wurtzite gallium mononitride [No. 186], F–Fe complex (F_{N}–Fe_{Ga}), charge +2, spin 5/2, about Cs symmetry, nucleus: Ga with 4 N at 1.93 to 1.96 Å, 3.2 Å from the atom with the most spin, mean of 2 alike, the higher in isotropic coupling's size of 2 such by PBEsol on HSE06 geometries (remark: the isotropic part lacks core polarization) -> isotropic hf interaction constant a of ⁶⁹Ga 11.3 MHz, ⁶⁹Ga anisotropic hyperfine parameter b (A∥ = a + 2b) 1.64 MHz
β-Ga2O3 [C2/m], Ca on Ga's site next to a vacancy of Ga, charge -1, spin 1/2, on the Ga site with 4 O at a mean 1.84 Å and the Ga site with 6 O at a mean 2.00 Å, about C1 symmetry, nucleus: Ga with 4 O at 1.83 to 1.85 Å, 3.96 Å from the atom with the most spin by PBEsol on HSE06 geometries (remark: the isotropic part lacks core polarization) -> isotropic hf interaction constant a of ⁶⁹Ga 8.17 MHz, ⁶⁹Ga anisotropic hyperfine parameter b (A∥ = a + 2b) 1.32 MHz